{"formula": "chlorine ad-atom on a free-standing SnO sheet one layer thick", "xc": "HSE06 hybrid DFT", "remark": "such sites, shapes and spins missed their lab check", "height of the Cl atom above the outermost atomic plane (q = 0) [Å]": 1.90, "net atomic charge of Cl from Bader analysis, charge state 0 [e]": -0.65, "N_↑ − N_↓ (q = -1) [Bohr magnetons]": 0.0, "nearest-neighbor distance of the Cl atom (to Sn) in the -1 charge state [Å]": 2.58, "height of the Cl atom above the outermost atomic plane (q = -1) [Å]": 1.82, "net atomic charge of Cl from Bader analysis, charge state -1 [e]": -0.75}